| Compound | Symmetry | Functional | Colour CIELAB (L*) | Colour CIELAB (a*) | Colour CIELAB (b*) | Colour CIELAB (C*) |
|---|---|---|---|---|---|---|
| orthorhombic Pd1 Pt1 Zn3 | Cmcm | DFT (r2SCAN) | 83 | 0.00 | 7 | 7 |